Within PBEsol, the (111) surface of Heusler Ni2HfAl [Fm-3m] (no spin) is found to have a surface energy γ of 2.36 J m-2.
Within r2SCAN, a tetragonal Ta3Ge(210) slab [P4_2/n, #86] (remark: perhaps lowered by a distortion) is found to have a surface energy γ of 2.50 J m-2.
Within r2SCAN, the (11-1) surface of BiInO4 [P2/c] is found to have a surface energy γ of 1.06 J m-2.
The (20-21) surface of HfTi2 [P6/mmm] was studied in r2SCAN, where its surface energy γ equals 2.02 J m-2.